Compound & Symmetry & Theory & V/N [Å3/atom] \\
\hline
trigonal ZrMn2C2 & P-3m1, no. 164 & r2SCAN & 11 \\
cubic NbMnSb & F-43m, no. 216 & r2SCAN & 19 \\
SrCo4Al8 & I4/mmm & r2SCAN & 15 \\
tetragonal SrCuAs2 & P4/nmm, no. 129 & r2SCAN & 22 \\
triclinic BaCeAg2Cl8 & P-1, no. 2 & r2SCAN+rVV10 & 26 \\
NaMnBO3 & C2/c & r2SCAN+U & 11 \\
trigonal Ba3SrTe2O9 & P-3m1, no. 164 & r2SCAN & 16 \\
hexagonal Cs3Nb2Cl9 & P6_3/mmc, no. 194 & r2SCAN+rVV10 & 29 \\
orthorhombic Ca2LaPt3 & Cmmm, no. 65 & r2SCAN & 22 \\
orthorhombic Ag3SiTe4 & Pmn2_1, no. 31 & r2SCAN+rVV10 & 30 \\
orthorhombic La2AgSi3 & Fmmm, no. 69 & r2SCAN & 23 \\
BiTaTe2 & P1 & r2SCAN+rVV10 & 29 \\
rhombohedral Sc3SnS6 & R-3, no. 148 & r2SCAN & 22 \\
trigonal Cs3PmSb2O6 & P-3m1, no. 164 & r2SCAN & 23 \\
orthorhombic Cs2InAs & Amm2, no. 38 & r2SCAN+rVV10 & 43 \\
YbCrF5 & C2/c & r2SCAN+U & 15 \\